Within r²SCAN+rVV10, the reaction Si-H + H2O → Si-OH + H2 of one molecule with one Si-H bond in a-SiCN:H with 39 at.% H (modeled as Si₃₆N₂₂C₂₈H₅₄) (at one 1.48 Å bond picked for a low product, with the attacked Si bonded to 2 H, 1 N and 1 C, and the leaving H to 1 Si) (remark: barely checked against measurements; the glass is a bond-switching model; probably about 0.2 eV too low, to judge by coupled cluster on molecules) is found to have a barrier height ΔE‡ relative to the infinitely separated molecule and glass of 1.23 eV and an E_a (from the molecule's lowest state next to the bond) of 1.62 eV. Random vacancies on the Ir sublattice of AlIr (Pm3̄m, no. 221) (11.8 per 100 lattice sites, or 24% of the Ir sites) was studied in PBEsol, where its RMS atomic displacement from lattice sites equals 0.09 Å and its largest principal strain against the perfect crystal at equal volume (in any cell, uncertain by up to 2 points) equals 0.4 %. An inhibitor layer of tris(dimethylamino)(methyl)silane (bound by SiMe(NMe2)3 + H* → SiC5H15N2* + C2H7N) on OH-terminated amorphous Al₂O₃ (7.2 OH nm⁻²) (1.11 nm² cell) was studied in optB88-vdW//r²SCAN+rVV10 (remark: r2SCAN+rVV10 missed its lab check on layers' densities and losses; one patch of a glass that a learned potential made; the full layer is bonded otherwise than a lone molecule; the slab has a lower form), where its saturation coverage θ_sat (filled until no sites remain or further molecules gain over 0.7 eV less than the first) equals 1.8 molecules per nm². terbium-doped ZrO₂ in the polar Pca2_1 phase, Tb on 6.25% of cation sites with compensating V_O on 1.56% of O sites (stress-free, one quasi-random Zr30Tb2O63 cell) was studied in PBEsol (remark: not checked against measurements), where its mean optical dielectric constant equals 5.42.